Simulation summary

Calculations on monoclinic Rb3PrTb2S6 (C2/m, No. 12) with r2SCAN+rVV10 shifted to the HSE06 gap yield a refractive index at 589 nm (perpendicular to the ab plane) of 2.18, a refractive index at 589 nm (along b) of 2.30 and a refractive index at 589 nm (along a) of 2.30.
Calculations on monoclinic CsH2 (C2/m, No. 12) with DFT-r2SCAN yield a distance to the next valence band of 0.03 eV.
Calculations on CsV2O4(IO3)3 (Ima2) with DFT-r2SCAN yield an electron mass (along a) of 4.7 m_e, an electron mass (along b) of 8.0 m_e and an electron mass (along c) of 14 m_e.
With DFT-r2SCAN, we obtain for BaSrCu2P2 (P-3m1) a colour CIELAB (L*) of 70, a colour CIELAB (a*) of -4, a colour CIELAB (b*) of -1 and a colour CIELAB (C*) of 4.
With DFT-r2SCAN, we obtain for tetragonal TiNb14Sn (P4/mmm, No. 123) a calculated band gap of 0.00 eV.
With r2SCAN shifted to the HSE06 gap, we obtain for trigonal magnesium hexafluorogermanate (P312, No. 149) an onset of direct absorption at 1 per μm of 8.70 eV, a calculated onset above band gap of 0.15 eV, an onset of direct absorption at 10 per μm of 9.11 eV, a direct absorption at 589 nm of 0.00 per μm and an efficiency of an ideal solar cell 0.5 μm thick by direct absorption of 0.0 %.
Calculations on tetragonal La2Sc4Ge3O2 (I4/mmm, No. 139) with DFT-r2SCAN yield an electrons per atom (filled shells, La 5d) of 2.0, a band centre from the Fermi level (filled shells, La 5d) of -2.04 eV, an electrons per atom (filled shells, La 4f) of 0.2, a band centre from the Fermi level (filled shells, La 4f) of -1.63 eV, an electrons per atom (filled shells, Sc 3d) of 1.6 and a band centre from the Fermi level (filled shells, Sc 3d) of -2.89 eV.
With DFT-r2SCAN, we obtain for TiTaMoGa (P4mm) a mean Bader charge (Ti) of 1.18 e, a mean Bader charge (Ta) of 0.52 e, a mean Bader charge (Mo) of -0.78 e and a mean Bader charge (Ga) of -0.92 e.
Calculations on monoclinic Sc6Sb2TeSe3 (C2/m, No. 12) with DFT-r2SCAN yield a formation energy of -1.49 eV/atom.
Calculations on tetragonal CaLaAu4Zn2 (P4/mmm, No. 123) with DFT-r2SCAN yield a resistivity times mean free path along worst axis of 13.5 ×10⁻¹⁶ Ω m².
Calculations on C9H11CdCl2NO6 (P-1) with r2SCAN+rVV10 yield a formation energy of -0.60 eV/atom.
Calculations on monoclinic Bi2Ge2O7 (C2/m, No. 12) with DFT-r2SCAN yield an electron mass (at 19° from a) of 0.40 m_e, an electron mass (along b) of 0.50 m_e and an electron mass (at 19° from the normal to the ab plane) of 0.89 m_e.